Calculated properties

| crystal | space group | system | functional | remark | N(E) within ~0.4 eV of EF [states/eV per atom] |
|---|---|---|---|---|---|
| intermetallic NbWMn4 | P-3m1 | +3% biaxial strain in the (0001) plane, other dimensions held | r2SCAN+SOC | doubtful: the average over energy may be far from the value at the Fermi level itself, and can even change the other way | 1.382 |